Computed values

With rev-vdW-DF2//r2SCAN+rVV10, we obtain for the reaction Ru(dmbd)(CO)3 → Ru(dmbd)(CO)2* + CO* (Ru(dmbd)(CO)3 = tricarbonyl(2,3-dimethylbutadiene)ruthenium) at a full inhibitor layer of 3-hexyne (bound by hexyne → C6H9* + ½ H2; 2.8 per nm²) on clean TiN(100) surface (1.78 nm² cell) (remark: not checked against measurements; its electronic state is in doubt) a ΔE_rxn (separated reactants → adsorbed products) of 0.88 eV. With r2SCAN+rVV10, we obtain for tetragonal (P42/nmc) ZrO2 with Sc on 6.25% of the cation sites and compensating vacancies on 1.56% of the O sites (clamped to the polar phase's (111) plane at +3% biaxial strain, in its own lowest orientation, one quasi-random Zr30Sc2O63 cell) (remark: the tetragonal cell is distorted, and is tetragonal only on average) a volumetric mass density of 5.766 g/cc and an effective infrared-active mode frequency of 253 1/cm. With RPBE, we obtain for an isolated Mo adatom on a pseudomorphic Pd monolayer on W(110) (remark: the same calculation in r2SCAN+rVV10 missed its lab check on metal adatoms; functionals disagree on its spin; the added element's arrangement is assumed) an adatom adsorption energy, E_ads = E(slab+atom) − E(slab) − E(atom) of -2.149 eV. Calculations on the gas-phase reaction Cu(hfac)(PH3) → Cu(hfac) + PH3 (hfac: hexafluoroacetylacetonato) with a collision-limit estimate on CCSD(T)//PBE0-D3(BJ) (remark: not checked against measurements) yield a log₁₀ of the upper-bound high-pressure-limit rate coefficient in s⁻¹ at 200 °C of 0.4, a log₁₀ of the upper-bound high-pressure-limit rate coefficient in s⁻¹ at 300 °C of 3.2 and a log₁₀ of the upper-bound high-pressure-limit rate coefficient in s⁻¹ at 400 °C of 5.2. Calculations on the gas-phase reaction Zr(NMe2)2(OiPr)2 → Zr(NMe2)2(OiPr) + OiPr with PBE0-D3(BJ) yield an interatomic distance from zirconium to the oxygen atom of the leaving ligand in the reactant of 1.938 angstrom, a Wiberg-Mayer bond order to the leaving group (total) of 0.96, a relaxed bond stiffness (inverse compliance) of the bond being cleaved of 328 N/m, a Bader charge of the leaving ligand in the reactant of -0.66 e and a non-ZPE-corrected dissociation energy to fragments in their unrelaxed geometries of 509 kJ/mol. Calculations on La-doped ferroelectric orthorhombic ZrO₂ (Pca2_1) with 12.5% of the cations substituted, the dopants clustered on neighboring sites and charge-compensating vacancies on 3.12% of the O sites (stress-free, Zr28La4O62 cell) with r2SCAN+rVV10 (remark: the polar phase is strongly distorted) yield a mean BEC of La of 4.27 e, a mean BEC of Zr of 5.35 e and a mean BEC of O of -2.69 e. Calculations on the asymmetric 70° grain boundary (1 -1 0)/(5 -1 -12) in C11b WSi2 with RPBE (remark: not checked against measurements) yield an EGB of 1.6 J/m². With r2SCAN+rVV10//rev-vdW-DF2, we obtain for CH3Cl adsorbed on Si-terminated MnP-type RhSi(011) (axes b < a < c) (remark: the same calculation in rev-vdW-DF2 missed its lab check on binding energies) a harmonic ΔG_ads at 200 °C, 10 Pa of 0.55 eV, a harmonic ΔG_ads at 300 °C, 10 Pa of 0.75 eV and a harmonic ΔG_ads at 400 °C, 10 Pa of 0.95 eV.